1. Rb3CoH6 (space group Fm-3m), (110) surface, 11.9 Å film: DFT-LDA (remark: doubtful: it includes the strain energy of another functional's geometry) surface energy 0.42 J/m²
2. Al2Pd5 (space group No. 15), (001) slab, t_film = 3.6 Å: GGA-PBEsol surface energy 1.82 J/m²
3. SrZn3 (space group No. 59), (100) slab, t_film = 4.3 Å: r²SCAN surface energy 0.86 J/m²
4. Ga3Re (space group No. 136), (100) slab, t_film = 16.2 Å: SevenNet-l3i5 (machine-learned potential) surface energy 1.34 J/m²
5. NbRu4Ti3 (space group No. 123), (110) slab, t_film = 6.5 Å: r²SCAN surface energy 2.64 J/m²
6. CuFe2Zr3 (space group No. 123), (110) slab, t_film = 6.6 Å: PET-OMat-S (machine-learned potential) surface energy 1.63 J/m²
7. InAl3P4 (space group Cm), (010) surface, 9.8 Å film: DFT-LDA (remark: doubtful: it includes the strain energy of another functional's geometry) surface energy 0.90 J/m²
8. HfPtSi2 (space group No. 31), (010) slab, t_film = 17.1 Å: r²SCAN surface energy 1.85 J/m²
9. MgNi2Ta (space group No. 123), (110) slab, t_film = 6.5 Å: HSE (remark: doubtful: it includes the strain energy of another functional's geometry) surface energy 1.76 J/m²
10. AlZr4 (space group No. 87), (001) slab, t_film = 8.5 Å: r²SCAN surface energy 1.60 J/m²
11. As2LaPt2Sr (space group No. 164), (11-20) slab, t_film = 6.4 Å: r²SCAN+SOC (remark: doubtful: it includes the strain energy of another functional's geometry) surface energy 1.15 J/m²
12. InGa4NAs4 (space group Cm), (010) surface, 5.9 Å film: r²SCAN surface energy 0.62 J/m²
13. BaPb3 (space group R-3m), (0001) surface, 22.9 Å film: GGA-PBEsol surface energy 0.45 J/m²
14. As3BGa2 (space group No. 119), (100) slab, t_film = 5.6 Å: MS-PBEl (remark: doubtful: it includes the strain energy of another functional's geometry) surface energy 0.68 J/m²
15. rock-salt scandium monoselenide (space group No. 225), (110) slab, t_film = 3.8 Å: DFT-LDA (remark: doubtful: it includes the strain energy of another functional's geometry) surface energy 1.05 J/m²
16. rock-salt gallium telluride, (110) slab, t_film = 6.1 Å: GGA-PBEsol surface energy 0.52 J/m²